Compound & Symmetry & Theory & Result \\
\hline
LiAs₄O₆Cl & R3̄m, #166 & r2SCAN+rVV10 & cell volume per atom 17.7 Å3/atom \\
Ti₂CrTe₄ & C2/m, #12 & PBE & ΔE_f -0.54 eV/atom \\